DFT-r2SCAN run on AuAsO2 in P21/m, +1.6% biaxial strain in the (001) plane finished: E_strain = 1.225 meV/atom, mean in-plane stress (negative in compression) = 0.762 GPa
r2SCAN+D3(BJ) run on GePTe3 in R-3, +3% biaxial strain in the (0001) plane, other dimensions held (remark: doubtful: it relaxed to a cell whose proportions differ from the given one's by over 8%) finished: E_strain = 10.61 meV/atom, mean in-plane stress (negative in compression) = 1.626 GPa
DFT-r2SCAN run on InScN2 in R3m, +1.5% uniaxial strain along [0001] finished: E_strain = 1.936 meV/atom, uniaxial tensile stress (negative in compression) = 2.925 GPa
PET-OMat-S (machine-learned potential) run on Nb3Rh in Pm-3n, +0.5% uniaxial strain along [110] finished: E_strain = 0.298 meV/atom, uniaxial tensile stress (negative in compression) = 1.090 GPa
DFT-r2SCAN run on chalcopyrite CdGeP2, -0.5% biaxial strain in the (001) plane finished: E_strain = 0.352 meV/atom, mean in-plane stress (negative in compression) = -0.506 GPa
DFT-PBEsol run on Al2AsSb in P3m1, +1% biaxial strain in the (0001) plane finished: E_strain = 2.098 meV/atom, mean in-plane stress (negative in compression) = 1.296 GPa
vdW-DF2 run on BiIn4Sb3 in P-43m, +2.4% uniaxial strain along [001], other dimensions held finished: E_strain = 2.593 meV/atom, uniaxial tensile stress (negative in compression) = 0.881 GPa
DFT (LDA) run on SiSn in P-6m2, -0.8% biaxial strain in the (0001) plane finished: E_strain = 1.857 meV/atom, mean in-plane stress (negative in compression) = -1.298 GPa